Computed values

rev-vdW-DF2 gives Ge2SbGaS5 in P3m1 (remark: doubtful: the gap is so narrow that the bands may be inverted) a me* of 0.27 m_e.